Simulation summary

1. 4H-SiC, pair made of a sulfur substitutional on carbon and a phosphorus substitutional on silicon (SC–PSi), in its lowest form at each charge: DFT (r2SCAN) (remark: not checked against measurements) min eig(P$_{ij}$), elastic dipole tensor, q = +1, E$_F$ − E$_{VBM}$ = 0 (positive for expansion) 8.1 eV, elastic dipole tensor, middle principal component, q = +1, E$_F$ at VBM, positive if the defect expands the lattice 12.8 eV, maximum principal elastic dipole, charge +1, E$_F$ − E$_{VBM}$ = 0 (positive for expansion) 21.6 eV
2. α-Al$_2$O$_3$ (R$\bar{3}$c), pair made of a zirconium substitutional on aluminum and a zinc substitutional on aluminum (ZrAl–ZnAl), in its lowest form at each charge: HSEsol (remark: the supercell may bias an open shell's anisotropy; not checked against measurements) min eig(P$_{ij}$), elastic dipole tensor, q = -1, E$_F$ − E$_{VBM}$ = 0 (positive for expansion) 20.1 eV, elastic dipole tensor, middle principal component, q = -1, E$_F$ at VBM, positive if the defect expands the lattice 31.3 eV, maximum principal elastic dipole, charge -1, E$_F$ − E$_{VBM}$ = 0 (positive for expansion) 35.1 eV
3. m-ZrO$_2$, pair made of a nitrogen substitutional on oxygen and a nitrogen substitutional on oxygen (NO–NO), in its lowest form at each charge: DD-r2SCAN (remark: not checked against measurements) min eig(P$_{ij}$), elastic dipole tensor, q = +4, E$_F$ − E$_{VBM}$ = 0 (positive for expansion) 1.1 eV, elastic dipole tensor, middle principal component, q = +4, E$_F$ at VBM, positive if the defect expands the lattice 12.3 eV, maximum principal elastic dipole, charge +4, E$_F$ − E$_{VBM}$ = 0 (positive for expansion) 18.7 eV
4. baddeleyite-type HfO$_2$, pair made of a tantalum substitutional on hafnium and an indium substitutional on hafnium (TaHf–InHf), in its lowest form at each charge: DD-r2SCAN (remark: not checked against measurements) P$_{min}$ (q = 0), lowest principal value of the elastic dipole tensor P$_{ij}$ (P > 0 for expansion) -3.0 eV, intermediate principal elastic dipole component, charge 0 (sign convention: positive = expansive) -2.2 eV, highest principal component of the elastic dipole tensor, P$_{max}$ (charge state 0, positive for expansion of the host) 0.3 eV
5. wurtzite GaN, pair made of a native gallium interstitial and an arsenic substitutional on nitrogen (Ga$_\text{i}$–As$_\text{N}$), in its lowest form at each charge: DD-r2SCAN (remark: not checked against measurements) min eig(P$_{ij}$), elastic dipole tensor, q = +3, E$_F$ − E$_{VBM}$ = 0 (positive for expansion) 34.4 eV, elastic dipole tensor, middle principal component, q = +3, E$_F$ at VBM, positive if the defect expands the lattice 42.8 eV, maximum principal elastic dipole, charge +3, E$_F$ − E$_{VBM}$ = 0 (positive for expansion) 43.3 eV
6. MgO (Fm$\bar{3}$m), pair made of a scandium substitutional on magnesium and a gallium substitutional on magnesium (ScMg–GaMg), in its lowest form at each charge: hybrid DFT (HSE06) (remark: the pair may not be bound; not checked against measurements) min eig(P$_{ij}$), elastic dipole tensor, q = +2, E$_F$ − E$_{VBM}$ = 0 (positive for expansion) 5.4 eV, elastic dipole tensor, middle principal component, q = +2, E$_F$ at VBM, positive if the defect expands the lattice 5.7 eV, maximum principal elastic dipole, charge +2, E$_F$ − E$_{VBM}$ = 0 (positive for expansion) 5.9 eV
7. C (Fd$\bar{3}$m), pair made of a substitutional beryllium impurity and a substitutional arsenic impurity (BeC–AsC), in its lowest form at each charge: DD-r2SCAN min eig(P$_{ij}$), elastic dipole tensor, q = -1, E$_F$ − E$_{VBM}$ = 0 (positive for expansion) 36.8 eV, elastic dipole tensor, middle principal component, q = -1, E$_F$ at VBM, positive if the defect expands the lattice 42.8 eV, maximum principal elastic dipole, charge -1, E$_F$ − E$_{VBM}$ = 0 (positive for expansion) 42.8 eV
8. hafnon (HfSiO$_4$), potassium interstitial (K$_\text{i}$), in the lowest form on its migration path: DFT (r2SCAN) (remark: not checked against measurements) min eig(P$_{ij}$), elastic dipole tensor, q = +1, E$_F$ − E$_{VBM}$ = 0 (positive for expansion) 8.3 eV, elastic dipole tensor, middle principal component, q = +1, E$_F$ at VBM, positive if the defect expands the lattice 25.2 eV, maximum principal elastic dipole, charge +1, E$_F$ − E$_{VBM}$ = 0 (positive for expansion) 27.1 eV
9. zinc-blende GaAs (F$\bar{4}$3m), pair made of a sulfur substitutional on arsenic and a gallium-on-arsenic antisite defect (SAs–GaAs), in its lowest form at each charge: DD-r2SCAN (remark: the spin is unsure) min eig(P$_{ij}$), elastic dipole tensor, q = +1, E$_F$ − E$_{VBM}$ = 0 (positive for expansion) -1.1 eV, elastic dipole tensor, middle principal component, q = +1, E$_F$ at VBM, positive if the defect expands the lattice -0.5 eV, maximum principal elastic dipole, charge +1, E$_F$ − E$_{VBM}$ = 0 (positive for expansion) 5.0 eV
10. zinc-blende GaP (F$\bar{4}$3m), pair made of a gallium-site vacancy and a nitrogen substitutional on phosphorus (VGa–NP), in its lowest form at each charge: hybrid DFT (HSE06) (remark: not checked against measurements) min eig(P$_{ij}$), elastic dipole tensor, q = -1, E$_F$ − E$_{VBM}$ = 0 (positive for expansion) -17.0 eV, elastic dipole tensor, middle principal component, q = -1, E$_F$ at VBM, positive if the defect expands the lattice -17.0 eV, maximum principal elastic dipole, charge -1, E$_F$ − E$_{VBM}$ = 0 (positive for expansion) -2.6 eV
11. beta-Si$_3$N$_4$ (P6$_3$/m), iron interstitial (Fe$_\text{i}$), in its lowest form at each charge: hybrid DFT (HSE06) (remark: the supercell may bias an open shell's anisotropy; not checked against measurements) P$_{min}$ (q = 0), lowest principal value of the elastic dipole tensor P$_{ij}$ (P > 0 for expansion) -0.3 eV, intermediate principal elastic dipole component, charge 0 (sign convention: positive = expansive) -0.3 eV, highest principal component of the elastic dipole tensor, P$_{max}$ (charge state 0, positive for expansion of the host) 7.5 eV
12. rhombohedral LAO, Bi substitutional on Al, in its lowest form at each charge: DFT (r2SCAN) (remark: rough, as the host's stress is far from linear; not checked against measurements) P$_{min}$ (q = 0), lowest principal value of the elastic dipole tensor P$_{ij}$ (P > 0 for expansion) 27.8 eV, intermediate principal elastic dipole component, charge 0 (sign convention: positive = expansive) 44.7 eV, highest principal component of the elastic dipole tensor, P$_{max}$ (charge state 0, positive for expansion of the host) 44.7 eV
13. w-AlN, pair made of a native nitrogen interstitial and a hafnium substitutional on aluminum (N$_\text{i}$–Hf$_\text{Al}$), in its lowest form at each charge: DFT (r2SCAN) (remark: not checked against measurements) P$_{min}$ (q = 0), lowest principal value of the elastic dipole tensor P$_{ij}$ (P > 0 for expansion) 12.0 eV, intermediate principal elastic dipole component, charge 0 (sign convention: positive = expansive) 28.1 eV, highest principal component of the elastic dipole tensor, P$_{max}$ (charge state 0, positive for expansion of the host) 29.0 eV
14. bixbyite In$_2$O$_3$, pair made of a molybdenum substitutional on indium and a gallium substitutional on indium (MoIn–GaIn), in its lowest form at each charge: DFT (r2SCAN) (remark: the supercell may bias an open shell's anisotropy; not checked against measurements) min eig(P$_{ij}$), elastic dipole tensor, q = +1, E$_F$ − E$_{VBM}$ = 0 (positive for expansion) -14.0 eV, elastic dipole tensor, middle principal component, q = +1, E$_F$ at VBM, positive if the defect expands the lattice -12.0 eV, maximum principal elastic dipole, charge +1, E$_F$ − E$_{VBM}$ = 0 (positive for expansion) -11.5 eV
15. cuprite (Cu$_2$O), pair made of an oxygen-site vacancy and a zinc substitutional on copper (VO–ZnCu), in its lowest form at each charge: DFT (r2SCAN) (remark: not checked against measurements) min eig(P$_{ij}$), elastic dipole tensor, q = -1, E$_F$ − E$_{VBM}$ = 0 (positive for expansion) -11.8 eV, elastic dipole tensor, middle principal component, q = -1, E$_F$ at VBM, positive if the defect expands the lattice -11.0 eV, maximum principal elastic dipole, charge -1, E$_F$ − E$_{VBM}$ = 0 (positive for expansion) -10.7 eV
16. diamond-cubic Ge (Fd-3m), Ag on Ge's site, in its lowest form at each charge: DFT (r2SCAN) (remark: the spin is unsure) min eig(P$_{ij}$), elastic dipole tensor, q = -1, E$_F$ − E$_{VBM}$ = 0 (positive for expansion) -4.9 eV, elastic dipole tensor, middle principal component, q = -1, E$_F$ at VBM, positive if the defect expands the lattice 6.1 eV, maximum principal elastic dipole, charge -1, E$_F$ − E$_{VBM}$ = 0 (positive for expansion) 6.1 eV
17. ordered Hf$_{0.5}$Zr$_{0.5}$O$_2$ (Pc), pair made of a strontium substitutional on hafnium and a lanthanum substitutional on zirconium (SrHf–LaZr), an ordered alloy, in its lowest form at each charge: DD-r2SCAN (remark: not checked against measurements) min eig(P$_{ij}$), elastic dipole tensor, q = -1, E$_F$ − E$_{VBM}$ = 0 (positive for expansion) 28.8 eV, elastic dipole tensor, middle principal component, q = -1, E$_F$ at VBM, positive if the defect expands the lattice 42.1 eV, maximum principal elastic dipole, charge -1, E$_F$ − E$_{VBM}$ = 0 (positive for expansion) 51.1 eV
18. fluorite CaF$_2$, pair made of an oxygen substitutional on fluorine and an oxygen substitutional on fluorine (OF–OF), in its lowest form at each charge: DD-r2SCAN (remark: not checked against measurements) P$_{min}$ (q = 0), lowest principal value of the elastic dipole tensor P$_{ij}$ (P > 0 for expansion) -5.9 eV, intermediate principal elastic dipole component, charge 0 (sign convention: positive = expansive) 2.3 eV, highest principal component of the elastic dipole tensor, P$_{max}$ (charge state 0, positive for expansion of the host) 8.1 eV
19. cubic Y$_2$O$_3$ (Ia$\bar{3}$), pair made of a fluorine substitutional on oxygen and an aluminum substitutional on yttrium (FO–AlY), in its lowest form at each charge: DFT (r2SCAN) (remark: not checked against measurements) min eig(P$_{ij}$), elastic dipole tensor, q = -1, E$_F$ − E$_{VBM}$ = 0 (positive for expansion) -4.2 eV, elastic dipole tensor, middle principal component, q = -1, E$_F$ at VBM, positive if the defect expands the lattice -1.7 eV, maximum principal elastic dipole, charge -1, E$_F$ − E$_{VBM}$ = 0 (positive for expansion) 10.4 eV
20. diamond cubic Si (Fd-3m), Pt on Si's site next to Te on Si's site, in its lowest form at each charge: DFT (r2SCAN) (remark: the spin is unsure) P$_{min}$ (q = 0), lowest principal value of the elastic dipole tensor P$_{ij}$ (P > 0 for expansion) -3.1 eV, intermediate principal elastic dipole component, charge 0 (sign convention: positive = expansive) 11.9 eV, highest principal component of the elastic dipole tensor, P$_{max}$ (charge state 0, positive for expansion of the host) 12.0 eV
21. cubic BAs (F$\bar{4}$3m), gold interstitial (Au$_\text{i}$), in the lowest form on its migration path: DFT (r2SCAN) (remark: not checked against measurements) min eig(P$_{ij}$), elastic dipole tensor, q = +1, E$_F$ − E$_{VBM}$ = 0 (positive for expansion) 17.1 eV, elastic dipole tensor, middle principal component, q = +1, E$_F$ at VBM, positive if the defect expands the lattice 20.9 eV, maximum principal elastic dipole, charge +1, E$_F$ − E$_{VBM}$ = 0 (positive for expansion) 34.8 eV
22. Si$_2$N$_2$O (Cmc2$_1$), bismuth substitutional on silicon (BiSi), in its lowest form at each charge: DFT (r2SCAN) (remark: the supercell may bias an open shell's anisotropy; not checked against measurements) P$_{min}$ (q = 0), lowest principal value of the elastic dipole tensor P$_{ij}$ (P > 0 for expansion) 6.6 eV, intermediate principal elastic dipole component, charge 0 (sign convention: positive = expansive) 9.9 eV, highest principal component of the elastic dipole tensor, P$_{max}$ (charge state 0, positive for expansion of the host) 21.5 eV
23. α-quartz SiO2 (P3221), Al on Si's site next to B on Si's site, in its lowest form at each charge: hybrid DFT (HSE06) (remark: the pair may not be bound; not checked against measurements) min eig(P$_{ij}$), elastic dipole tensor, q = -2, E$_F$ − E$_{VBM}$ = 0 (positive for expansion) -3.2 eV, elastic dipole tensor, middle principal component, q = -2, E$_F$ at VBM, positive if the defect expands the lattice -2.2 eV, maximum principal elastic dipole, charge -2, E$_F$ − E$_{VBM}$ = 0 (positive for expansion) 2.2 eV
24. hexagonal La$_2$O$_3$ (P$\bar{3}$m1), cobalt interstitial (Co$_\text{i}$), in the lowest form on its migration path: DFT-PBEsol (remark: the supercell may bias an open shell's anisotropy; not checked against measurements) min eig(P$_{ij}$), elastic dipole tensor, q = +1, E$_F$ − E$_{VBM}$ = 0 (positive for expansion) -0.3 eV, elastic dipole tensor, middle principal component, q = +1, E$_F$ at VBM, positive if the defect expands the lattice -0.3 eV, maximum principal elastic dipole, charge +1, E$_F$ − E$_{VBM}$ = 0 (positive for expansion) 7.0 eV